Calculated properties

GGA-PBEsol run on rock-salt InN (space group Fm-3m), Pd substituting for In, 6.25% Pd finished: density of states within about 0.4 eV of the Fermi energy = 0.171 states/eV per atom
OFR2 run on hexagonal LaPt4Ga6 (space group No. 187) finished: density of states within about 0.4 eV of the Fermi energy = 0.379 states/eV per atom
r2SCAN meta-GGA run on TiGa6AlAs8 (space group P1), middle pair (remark: doubtful: the reference from which the result counts may be unsound) finished: pair association energy (negative favors association) = -0.237 eV
GGA-PBEsol run on B4 magnesium selenide, substitutional Cr impurity at the Mg site (CrMg), 1 in 24 finished: computed occupied-unoccupied gap = 0.119 eV
SevenNet-0 (machine-learned potential) run on cubic PdTl2F6 (space group No. 225) finished: volume = 17.4 Å3/atom
GGA-PBEsol run on orthorhombic SrLa5Ag6 (space group No. 65) finished: lowest q = 0 optical phonon frequency ν_opt (minus sign if imaginary) = 18.51 cm^-1
EV93 run on tetragonal SrScPt2In (space group No. 119), substitutional Hg impurity at the In site (HgIn), 1 in 5 finished: density of states within about 0.4 eV of the Fermi energy = 0.641 states/eV per atom
MACE-MPA-0 (machine-learned potential) run on Al7P5As2 (space group R3m), neutral Al interstitial, 56-atom cell, from the pure elements finished: formation energy = 2.56 eV
DFT-LDA run on rhombohedral TlCrF6 (space group No. 148), neutral Cr-on-Tl antisite (CrTl), 32-atom cell, from the pure elements (remark: doubtful: it includes the strain energy of another functional's geometry) finished: formation energy = -2.48 eV
HSE06 hybrid DFT run on orthorhombic Sr3GeO (space group No. 74) finished: ΔH_f = -1.48 eV atom⁻¹
r2SCAN meta-GGA run on BaSrCa2Au4In4 (space group C2/m) finished: Sr–neighbour distance averaged over the 14 closest atoms = 3.664 Å, Ba–neighbour distance averaged over the 14 closest atoms = 3.696 Å
r2SCAN meta-GGA run on orthorhombic V12AuGa3 (space group No. 47), neutral vanadium vacancy (Vac_{V}) (site 3 of 5), 32-atom cell finished: average outward breathing displacement of the defect's nearest neighbours = -0.009 Å, greatest distance moved by any host atom = 0.069 Å
SCAN+rVV10 run on orthorhombic Y2PdAuAl4 (space group No. 38), (010) facet, 10.9 Å film finished: density of states within about 0.2 eV of the Fermi energy = 0.368 states/eV per atom
SevenNet-0 (machine-learned potential) run on hexagonal ScCu2Al3 (space group No. 191), neutral Sc-on-Cu antisite (ScCu), 36-atom cell, from the pure elements finished: formation energy = 1.10 eV
WC run on monoclinic La2AlSi (space group No. 11), (100) facet, 5.8 Å film finished: density of states within about 0.2 eV of the Fermi energy = 1.361 states/eV per atom
GGA-PBEsol run on Tl2Pb2Se3 (space group P-1) finished: computed occupied-unoccupied gap = 0.138 eV
HSE06 hybrid DFT run on hexagonal Na3Ca3InP4 (space group No. 186), substitutional Sn impurity at the In site (SnIn), 1 in 4 (remark: doubtful: the k-mesh, or the interpolation on it, may be too coarse) finished: computed largest E_g near the Fermi energy = 1.348 eV
r2SCAN meta-GGA run on tetragonal Cs2GeCl5I (space group No. 107) finished: length of lattice vector a = 7.700 Å, c = 10.07 Å, volumetric mass density = 3.573 g/cm3, mean nearest-neighbour distance = 2.676 Å, ⟨d_NN⟩ for Cl = 2.322 Å
HSEsol run on monoclinic Na2CdSiSe2S2 (space group No. 5) finished: volume = 21.8 Å3/atom
r2SCAN meta-GGA run on trigonal Pd2Te3 (space group No. 164), (10-10) facet, 3.5 Å film finished: WF = 4.72 eV
DFT-LDA run on trigonal Sr3SSe2 (space group No. 164), (11-20) facet, 8.7 Å film finished: conduction band minimum below the vacuum level = 1.88 eV
optB88-vdW run on orthorhombic Hf5Ru6Sn (space group No. 71), (001) facet, 13.6 Å film finished: computed bandgap = 0.00 eV
GGA-PBEsol run on AgSbO2 (space group P21/m) finished: volumetric mass density = 6.401 g/cm3, mean nearest-neighbour distance = 2.037 Å, length of lattice vector a = 5.796 Å, lattice parameter b = 4.129 Å, c = 6.346 Å, angle β between the conventional lattice vectors a and c = 116.6 deg
HSE06 hybrid DFT run on monoclinic ZnAlAsS (space group No. 8) finished: computed bandgap = 2.23 eV
GGA-PBEsol run on tetragonal FeCo5 (space group No. 123), (110) facet, 5.2 Å film finished: net spin moment = 1.92 μB/atom
PET-OMat-S (machine-learned potential) run on rhombohedral Ge5Si4C (space group No. 160), (11-20) facet, 3.8 Å film finished: surface energy = 0.63 J m-2
DFT-LDA run on tetragonal MgY2Ga2 (space group No. 127), (100) facet, 14.6 Å film (remark: doubtful: it includes the strain energy of another functional's geometry) finished: surface energy = 1.50 J m-2
GGA-PBEsol run on orthorhombic V2NiRu7Si6 (space group No. 42) finished: volume = 12.4 Å3/atom
TM run on tetragonal Ba2MgS2I2 (space group No. 139), (100) facet, 9.9 Å film (remark: doubtful: it includes the strain energy of another functional's geometry) finished: surface energy = 0.49 J m-2
HSE06 hybrid DFT run on cubic Pd2Ni6N (space group No. 225), (111) facet, 8.4 Å film finished: computed bandgap = 0.00 eV
r2SCAN meta-GGA run on monoclinic ordered Ga0.2Al0.8P0.2As0.8 (space group No. 8) finished: volume = 22.4 Å3/atom
GGA-PBEsol run on cubic Pb2AlNbO6 (space group No. 225) finished: computed largest E_g near the Fermi energy = 2.508 eV, computed occupied-unoccupied gap = 2.508 eV